DFT results

| compound | case | theory | remark | segregation energy relative to a substitutional site in bulk Mo (negative = favorable segregation) [eV] |
|---|---|---|---|---|
| Cu at a Σ = 11 (332)[1-10] symmetric tilt GB in body-centred cubic Mo | solute on the roomiest Mo site, 0.93 nm² of boundary per solute atom | r2SCAN | this method missed its lab check | -0.26 |